DFT results

We ran r²SCAN+U on Mg2CrWO6 [P1] and found that its ⟨V_Bader⟩(Mg) is 4.7 Å^3, its ⟨V_Bader⟩(Cr) is 7.8 Å^3, its ⟨V_Bader⟩(W) is 9.6 Å^3 and its ⟨V_Bader⟩(O) is 12.8 Å^3. We ran r2SCAN meta-GGA on MgMnRh2C [P4/mmm] and found that its maximum ρλ over the transport axes is 38.1 ×10⁻¹⁶ Ω m². When Cl6 Na2 Tl1 U1 [R3, No. 146] is calculated with r²SCAN+U, the local magnetic moment on U is 2.72 μ_B. When In1 Mg2 Rh4 Sn1 [P4/mmm, No. 123] is calculated with r2SCAN meta-GGA (remark: metallic, and in good metals electrons carry most of the heat), the bulk modulus divided by modulus of rigidity is 1.86, the longitudinal sound velocity is 5.44 km/s, the S-wave velocity V_S is 3.04 km/s, the average elastic wave velocity v_m is 3.39 km/s, the Debye temperature (Θ_D) is 404 K and the minimum lattice thermal conductivity is 1.0 W/m-K.